Q: What does PBEsol give for a fluorine atom occupying a sulfur lattice site (FS) in tolovkite (IrSbS) (space group P213) (1 in every 8 substituted) (remark: doubtful: the moment doesn't fit the electron count, so bands are partly filled on this k-mesh)?
A: The total spin magnetic moment of the cell is 0.546 Bohr magnetons and the largest on-site spin moment is 0.083 Bohr magnetons.

Task: estimate the HSE06 result for SnCa2Ba4GeTe8 (space group C2/m) (remark: doubtful).
Answer: hole effective mass m_h* harmonically averaged over directions 0.857 m₀

Task: estimate the MS0 result for Sb substituting for Sn (3-fold site) in Sn2Ge2STe3 (space group R3m) (1 in 8) (remark: doubtful: it includes the strain energy of another functional's geometry).
Answer: ΔE_sub 1.15 eV

Q: What does r²SCAN give for Cu4Lu3YC4 (space group I-42m)?
A: The E_mix (ref. YCuC and LuCuC, both P42/mmc) is 1.466 meV per atom.

Q: What does HSE06 give for a lutetium atom occupying a tantalum lattice site (LuTa) in GaTa2C MAX phase (space group P63/mmc) (1 in every 16 substituted)?
A: The ΔE_sub is 0.08 eV.

Q: What does PBEsol give for a Ni2NpGe2(100) slab (space group I4/mmm) (film 6.0 angstroms in thickness) (remark: not the ground state)?
A: The vacuum work function is 4.00 eV.

Task: estimate the mBEEF result for Ta substituting for La (site 1 of 2) in cubic La2O3 (space group Ia-3) (1 in 16).
Answer: total spin magnetic moment of the cell 2 Bohr magnetons and largest on-site spin moment 0.083 Bohr magnetons

Task: estimate the HSE06 result for SrZn2InGa (space group Imm2) (remark: doubtful: it includes the strain energy of another functional's geometry).
Answer: formation energy per atom -0.34 eV per atom

Q: What does HSE06 give for an yttrium atom occupying a zirconium lattice site (YZr) in CuPd9Zr2 (space group P4/mmm) (1 in every 4 substituted)?
A: The density of states within about 0.4 eV of the Fermi energy is 0.449 states/eV per atom.

Q: What does MACE-MPA-0 (machine-learned potential) give for Pd2SrBaP2 (space group P-3m1)?
A: The elastic stiffness coefficient c44 is 26.36 GPa, the polycrystalline Poisson's ratio ν (Hill average) is 0.319, the polycrystalline longitudinal elastic wave velocity v_l is 4.302 km/s, the polycrystalline transverse sound velocity is 2.218 km/s and the Debye temperature (elastic) is 258.6 K.

Q: What does PBEsol give for TaNb3C3 (space group Cmcm)?
A: The formation energy per atom is -0.60 eV per atom.

Task: estimate the r²SCAN result for neutral antisite zinc on the silver sublattice (ZnAg) in Al2Zn3Ag2 (space group C2/m) (pure-element reservoirs, 28-atom supercell).
Answer: formation energy 0.08 eV

Q: What does r²SCAN give for an osmium atom occupying a ruthenium lattice site (OsRu) in filled skutterudite Ru4BaSb12 (1 in every 8 substituted)?
A: The unit cell dimension a is 9.382 Å, the average distance from the dopant site to its 6 nearest neighbors is 2.650 Å and the relative change in volume per atom is 0.116 %.

Q: What does r²SCAN give for MnCuCs2Cl6 (space group I4/mmm)?
A: The volume is 25.8 Å^3/atom.

Task: estimate the vdW-DF-cx result for Ni3Y2 (space group Cmce).
Answer: calculated E_gap 0.00 eV

Task: estimate the HSE06 result for a Sn2Pb3SeTe4(100) slab (space group I4/mmm) (film 6.7 angstroms in thickness) (remark: doubtful).
Answer: vacuum work function 4.25 eV